KHfF5 (Immm); LDA (remark: without LO-TO splitting); highest optical phonon frequency at Γ 640 cm-1
NiP2 (Pnnm); r2SCAN (remark: without LO-TO splitting); highest optical phonon frequency at Γ 476 cm-1
SrAg2SiSe4 (I-42m); PBEsol (remark: without LO-TO splitting); highest optical phonon frequency at Γ 403 cm-1
MgAu2F8 (C2/m), (001) biaxial strain, ε = -4.5%; rVV10 (remark: without LO-TO splitting); highest optical phonon frequency at Γ 636 cm-1
Ta3In (P4/mmm), -2.4% biaxial strain in the (100) plane; PBEsol (remark: without LO-TO splitting); highest optical phonon frequency at Γ 189 cm-1
NbRuMo2 (P4/mmm); PET-OMAD-S (machine-learned potential) (remark: without LO-TO splitting); highest optical phonon frequency at Γ 251 cm-1
ZrTiMoLi (F-43m); PET-MAD-S 1.6 (machine-learned potential) (remark: without LO-TO splitting); highest optical phonon frequency at Γ 409 cm-1
Na2GeClBr3 (Immm); MACE-MPA-0 (machine-learned potential) (remark: without LO-TO splitting); highest optical phonon frequency at Γ 147 cm-1